DFT results

Task: estimate the r²SCAN result for Ba2MgMoO6 (space group Fm-3m).
Answer: ε_inf 4.53, ε_ion 18.3, index of refraction (n) 2.13, birefringence 0.000, reflectance in the transparent region below the gap 0.130 and electronic polarizability 17.1 Å³ per formula unit

Task: estimate the r²SCAN and r²SCAN+rVV10 result for Ba3Sr3As4P2 (space group P-62m).
Answer: ε_inf 7.47, ε_ion 5.03, index of refraction (n) 2.73, birefringence 0.627, reflectance in the transparent region below the gap 0.216 and electronic polarizability 63.2 Å³ per formula unit

Q: What does r²SCAN and r²SCAN+rVV10 give for C3H12Li2N6O7S (space group C2/c)?
A: The ε_inf is 2.40, the ε_ion is 2.79, the index of refraction (n) is 1.55, the birefringence is 0.091, the reflectance in the transparent region below the gap is 0.046 and the electronic polarizability is 21.0 Å³ per formula unit.

Task: estimate the r²SCAN result for YSiBO5 (space group P3_1).
Answer: ε_inf 3.20, ε_ion 8.13, index of refraction (n) 1.79, birefringence 0.018, reflectance in the transparent region below the gap 0.080 and electronic polarizability 8.46 Å³ per formula unit

Task: estimate the r²SCAN result for Cd2GeAs4 (space group Pnma).
Answer: ε_inf 13.9, ε_ion 4.07, index of refraction (n) 3.73, birefringence 0.306, reflectance in the transparent region below the gap 0.333 and electronic polarizability 33.6 Å³ per formula unit

Task: estimate the r²SCAN result for MgCN2 (space group R-3m).
Answer: ε_inf 3.21, ε_ion 4.87, index of refraction (n) 1.79, birefringence 0.505, reflectance in the transparent region below the gap 0.080 and electronic polarizability 4.40 Å³ per formula unit

Q: What does r²SCAN and r²SCAN+rVV10 give for cubic Ca3PCl3?
A: The ε_inf is 4.07, the ε_ion is 5.00, the index of refraction (n) is 2.02, the birefringence is 0.000, the reflectance in the transparent region below the gap is 0.114 and the electronic polarizability is 21.8 Å³ per formula unit.

Task: estimate the HSE06 result for Cs3B6H12Se4Br (space group P6_3mc).
Answer: ε_inf 3.04, index of refraction (n) 1.74, birefringence 0.000, reflectance in the transparent region below the gap 0.074 and electronic polarizability 42.8 Å³ per formula unit

Q: What does r²SCAN give for rubidium tetracyanoplatinate (space group Imma)?
A: The ε_inf is 2.58, the ε_ion is 2.46, the index of refraction (n) is 1.61, the birefringence is 0.081, the reflectance in the transparent region below the gap is 0.054 and the electronic polarizability is 19.1 Å³ per formula unit.

Task: estimate the r²SCAN result for cadmium pyroniobate (space group Fd-3m) (remark: has imaginary modes).
Answer: ε_inf 5.84, index of refraction (n) 2.42, birefringence 0.000, reflectance in the transparent region below the gap 0.172, electronic polarizability 20.6 Å³ per formula unit and highest longitudinal-optic (LO) polar mode frequency 750 1/cm

Q: What does HSE06 give for Eu(ClO4)3 (space group P63/m)?
A: The ε_inf is 2.56, the index of refraction (n) is 1.60, the birefringence is 0.057, the reflectance in the transparent region below the gap is 0.053 and the electronic polarizability is 17.7 Å³ per formula unit.

Task: estimate the r²SCAN result for La2SeSF2 (space group P4mm).
Answer: ε_inf 5.52, ε_ion 12.2, index of refraction (n) 2.35, birefringence 0.261, reflectance in the transparent region below the gap 0.162 and electronic polarizability 17.1 Å³ per formula unit